According to PBEsol+DMFT, SrRh2O6 (#162) has a largest screened d-shell local moment in the paramagnetic phase of 0.297 Bohr magnetons and a largest instantaneous d-shell magnetic moment of 1.503 Bohr magnetons.
According to r2SCAN, a lead-for-lithium substitution (Pb_Li) in LiCd2GaSe4 (#82) (1 out of 4) has a length of lattice vector a of 6.006 angstrom, a unit cell dimension c of 12.03 angstrom, a mean dopant–neighbour distance over the 4 closest atoms of 2.910 angstrom and a volume change per atom of 5.060 %.
At the r²SCAN+rVV10 level, Sb2CrS6 (#2) shows a density of electronic states g(E) within roughly 0.4 eV on either side of the Fermi level of 0.307 states/eV per atom and a maximum local spin moment of 2.903 Bohr magnetons.
According to PBEsol, the (110) Au3InSb2 surface (#139) (11.2 Å thick film) has a specific surface energy of 0.50 J m⁻².
According to HISS, a two-dimensional (2D) nanosheet of TiP2O6F2 (#164) (3-layer) has an E_vac − E_CBM of 4.86 eV.
At the PBEsol level, the (10-10) Fe7Co2 surface (#164) (6.9 Å thick film) shows a maximum local spin moment of 2.815 Bohr magnetons.
According to PET-OMat-S (machine-learned potential), Mg13Mn (#12) (remark: not the ground state) has a bulk modulus B of 34 GPa.
At the HSE06 level, neutral antisite barium on the zirconium sublattice (Ba_Zr) in BaZrSiO5 (#15) (32-atom host supercell) shows a theoretical largest energy gap near the Fermi level of 3.128 eV, a theoretical ε(lowest unoccupied) − ε(highest occupied) of 2.195 eV, a total spin moment per cell of 2 Bohr magnetons and a maximum local spin moment of 0.693 Bohr magnetons.
At the PBEsol level, Y substituting for Zr in a sheet of ZrSnSe4 (1 in 4) shows a work function Φ of 6.09 eV.
At the PBEsol level, Mn2CoPd8 (#12) (remark: doubtful) shows a density of electronic states g(E) within roughly 0.4 eV on either side of the Fermi level of 1.056 states/eV per atom, an electron spin polarization in an energy window around EF of -2.49 % and a maximum local spin moment of 3.723 Bohr magnetons.
According to r2SCAN, a (110)-oriented slab of Cs2NaTiBr6 (roughly 8 Å in thickness, outermost Br sites occupied by I) has an E_vac − E_CBM of 4.23 eV.
According to r²SCAN+SOC, neutral antisite rhodium on the tantalum sublattice (Rh_Ta) in TaRhCu2 (#119) (36-atom simulation cell, with respect to the elemental phases) (remark: doubtful: it includes the strain energy of another functional's geometry) has an E_f of 0.46 eV.